Computed values

compound	space group	system	method	remark	result
Ag4BiSb	F-43m	Ge_{Bi}, 1 in 4	r²SCAN+SOC	doubtful: it includes the strain energy of another functional's geometry	substitution energy E_sub 0.2 eV
CuHgF5	P-1	neutral Hg_{Cu}, 28-atom cell, from the pure elements	hybrid DFT (HSE06)	doubtful: it includes the strain energy of another functional's geometry	formation energy 2.7 eV
Cu2InAlSe4	I-42m	-	DFT-PBEsol	-	bulk elastic modulus 68 GPa
LiCaGaF6	P312	(11-20)-oriented surface, 5.1 Å film	hybrid DFT (HSE06)	-	EA 2.3 eV